Ca3ZnO4 in Pmn2_1, point defect V_O (q = 0) (site 2 of 3), calculated in a cell of 32 atoms; HSE06; mean outward NN displacement Δr around the defect: -0.028 angstrom; maximum host-atom displacement Δr_max: 0.241 angstrom
Ti3TaC in C2/m, point defect V_Ta (q = 0), calculated in a cell of 30 atoms; r2SCAN; mean outward NN displacement Δr around the defect: -0.002 angstrom; maximum host-atom displacement Δr_max: 0.194 angstrom
K2YSbS4 in P2/m, point defect V_S (q = 0) (next to 2 Sb and 1 Y), calculated in a cell of 32 atoms; r2SCAN; mean outward NN displacement Δr around the defect: -0.103 angstrom; maximum host-atom displacement Δr_max: 0.295 angstrom
In4Al2P5Sb in P1, neutral Al-on-In antisite (site 4 of 4), 48-atom cell; r2SCAN; mean outward NN displacement Δr around the defect: -0.143 angstrom; maximum host-atom displacement Δr_max: 0.151 angstrom
ordered In0.25Al0.75As0.375Sb0.625 in R3m, point defect V_Al (q = 0) (site 4 of 6), calculated in a cell of 48 atoms; PBEsol; mean outward NN displacement Δr around the defect: -0.196 angstrom; maximum host-atom displacement Δr_max: 0.768 angstrom
SbP in P-1, neutral Sb vacancy, 36-atom cell; r2SCAN+D3(BJ) (remark: doubtful: the result may have an error that comes from the set-up or the analysis); mean outward NN displacement Δr around the defect: -0.798 angstrom
Nb4InC2O in P-6m2, neutral In vacancy, 32-atom cell; r2SCAN; mean outward NN displacement Δr around the defect: -0.010 angstrom; maximum host-atom displacement Δr_max: 0.151 angstrom
TaRhZn2 in P4mm, neutral Zn-on-Rh antisite, 32-atom cell; r2SCAN; mean outward NN displacement Δr around the defect: 0.025 angstrom; maximum host-atom displacement Δr_max: 0.095 angstrom
Mo3Se3I in R-3, point defect V_I (q = 0), calculated in a cell of 28 atoms; r2SCAN; mean outward NN displacement Δr around the defect: 0.061 angstrom; maximum host-atom displacement Δr_max: 0.083 angstrom
Hf4ZrCN4 in I4mm, point defect V_C (q = 0), calculated in a cell of 50 atoms; r2SCAN; mean outward NN displacement Δr around the defect: 0.065 angstrom; maximum host-atom displacement Δr_max: 0.117 angstrom
Mo4SSeTe6 in Cm, neutral Se-on-Te antisite (site 3 of 6), 24-atom cell; r2SCAN+rVV10; mean outward NN displacement Δr around the defect: -0.040 angstrom; maximum host-atom displacement Δr_max: 0.042 angstrom
TaW4Mo in P2_1/m, point defect W_Mo (q = 0), calculated in a cell of 24 atoms; r2SCAN; mean outward NN displacement Δr around the defect: 0.004 angstrom; maximum host-atom displacement Δr_max: 0.008 angstrom